With PBEsol, we obtain for Pt_2/(2×2)-O/Ru(0001) (θ_O = 0.25 ML, O at hcp sites) (no reaction with the surface) (remark: the same calculation in r2SCAN+rVV10 missed its lab check; rests on an intact structure that is metastable against reacting with the surface) an energy of the heaped or upright form less the flat-lying form of 2.38 eV.
Calculations on indium cluster containing 3 atoms on alpha-cristobalite SiO₂(101), single silanol density 4.9 per nm² (no reaction with the surface) with r2SCAN+rVV10 (remark: this method missed its lab check; may include a change of the surface itself) yield an energy of the heaped or upright form less the flat-lying form of 0.07 eV.
With r2SCAN+rVV10, we obtain for a 6-atom W cluster on bare tetragonal W2N(001), of the β-Mo2N type (unreacted with the surface) (remark: this method missed its lab check; a larger cell may hold a lower, longer shape; rests on an intact structure that is metastable against reacting with the surface; the slab's magnetism may be an artefact; the surface is metastable, as it has a lower form) an energy of the heaped or upright form less the flat-lying form of -0.03 eV.
Calculations on a 6-atom Al cluster on a free monolayer of MoS2, with one top S in 16 missing (unreacted with the surface) with HSE06+D3(BJ)//r2SCAN+rVV10 (remark: the same calculation in r2SCAN+rVV10 missed its lab check; the flat form isn't level) yield an energy of the heaped or upright form less the flat-lying form of -0.16 eV.
Calculations on Bi4/H-Si(111), with one H on every top Si atom (no reaction with the surface) with HSE06+D3(BJ)//r2SCAN+rVV10 (remark: the same calculation in r2SCAN+rVV10 missed its lab check; the flat form isn't level) yield an energy of the heaped or upright form less the flat-lying form of -1.50 eV.
With r2SCAN+rVV10, we obtain for a 5-atom W cluster on bare α-Al2O3(0001) (unreacted with the surface) (remark: this method missed its lab check; the flat form isn't level) an energy of the heaped or upright form less the flat-lying form of -0.79 eV.
Calculations on Cu_5 on TiN(111) with the next N plane completely substituted by F (no reaction with the surface) with r2SCAN+rVV10 (remark: this method missed its lab check; an idealized termination; the flat form isn't level) yield an energy of the heaped or upright form less the flat-lying form of -0.23 eV.
Calculations on W3 cluster on Cu(100) (no reaction with the surface) with PBEsol (remark: the same calculation in r2SCAN+rVV10 missed its lab check) yield an energy of the heaped or upright form less the flat-lying form of 1.71 eV.
Calculations on Cu 2-atom cluster on dimerized Ge(100)-(2×1) carrying a single H on every dimer atom (no reaction with the surface) with HSE06+D3(BJ)//r2SCAN+rVV10 (remark: the same calculation in r2SCAN+rVV10 missed its lab check; rests on an intact structure that is metastable against reacting with the surface) yield an energy of the heaped or upright form less the flat-lying form of 0.47 eV.
With PBEsol, we obtain for a 6-atom Al cluster on the bare m-HfO₂(-111) surface (no reaction with the surface) (remark: the same calculation in r2SCAN+rVV10 missed its lab check; the flat form isn't level) an energy of the heaped or upright form less the flat-lying form of -0.43 eV.
Calculations on a supported Ru_4 cluster on bare TiC(100) (no reaction with the surface) with RPBE (remark: the same calculation in r2SCAN+rVV10 missed its lab check; a much lower form may have been missed; its magnetic state differs between methods) yield an energy of the heaped or upright form less the flat-lying form of 2.61 eV.
Calculations on a 4-atom Cu cluster on bare β-Mo2N(001) (unreacted with the surface) with r2SCAN+rVV10 (remark: this method missed its lab check; the slab's magnetism may be an artefact; the heaped form may be barely stable, or a saddle) yield an energy of the heaped or upright form less the flat-lying form of 1.59 eV.
With HSE06+D3(BJ)//r2SCAN+rVV10, we obtain for monolayer WSe₂ with an adsorbed Bi_2 cluster (no reaction with the surface) (remark: the same calculation in r2SCAN+rVV10 missed its lab check) an energy of the heaped or upright form less the flat-lying form of 0.27 eV.
With PBEsol, we obtain for Ni5 on θ-TaN(0001) terminated by a full NH layer in place of the next N (no reaction with the surface) (remark: the same calculation in r2SCAN+rVV10 missed its lab check; a lower flat form between the capping groups may have been missed; a much lower form may have been missed; rests on an intact structure that is metastable against reacting with the surface; the program warned about an electronic state; the flat form may be barely stable, or a saddle; an idealized termination) an energy of the heaped or upright form less the flat-lying form of -3.79 eV.
With PBEsol, we obtain for W5 cluster on Mo(110) (no reaction with the surface) (remark: the same calculation in r2SCAN+rVV10 missed its lab check) an energy of the heaped or upright form less the flat-lying form of 1.57 eV.
With rev-vdW-DF2, we obtain for a supported Al_3 cluster on bare MgO(100) (no reaction with the surface) (remark: the same calculation in r2SCAN+rVV10 missed its lab check) an energy of the heaped or upright form less the flat-lying form of 0.05 eV.
Calculations on a 5-atom Bi cluster on monolayer h-BN (unreacted with the surface) with PBEsol (remark: the same calculation in r2SCAN+rVV10 missed its lab check) yield an energy of the heaped or upright form less the flat-lying form of -1.11 eV.